First-principles data

## rhenium (space group P6<sub>3</sub>/mmc, no. 194)
PBEsol + non-self-consistent spin-orbit coupling on rescaled r²SCAN geometries results
remark: not checked against measurements
bulk Sharvin conductance per unit area in the [11-2-3] direction at 300 K: 0.987 ×10¹⁵ S/m²

## Nb3Al (space group Pm-3n)
PBEsol on rescaled r²SCAN geometries results
remark: not checked against measurements
bulk Sharvin conductance per unit area in the [1-21] direction at 300 K: 1.00 ×10¹⁵ S/m²

## Ta2Si (space group I4/mcm)
RPBE on rescaled r²SCAN geometries results
remark: not checked against measurements
bulk Sharvin conductance per unit area in the [1-1-1] direction at 300 K: 0.443 ×10¹⁵ S/m²

## Pd-Al compound Pd<sub>2</sub>Al<sub>3</sub> (space group P-3m1, no. 164)
r2SCAN results
remark: not checked against measurements
bulk Sharvin conductance per unit area in the [1-100] direction at 300 K: 0.548 ×10¹⁵ S/m²

## Al2Sc (space group Fd-3m)
RPBE on rescaled r²SCAN geometries results
remark: not checked against measurements
bulk Sharvin conductance per unit area in the [10-1] direction at 300 K: 0.533 ×10¹⁵ S/m²

## zirconium disilicide (space group Cmcm, no. 63)
RPBE on rescaled r²SCAN geometries results
remark: not checked against measurements
bulk Sharvin conductance per unit area in the [001] direction at 300 K: 0.381 ×10¹⁵ S/m²

## OsSi (space group Pm-3m)
RPBE on rescaled r²SCAN geometries results
remark: not checked against measurements
bulk Sharvin conductance per unit area in the [100] direction at 300 K: 0.456 ×10¹⁵ S/m²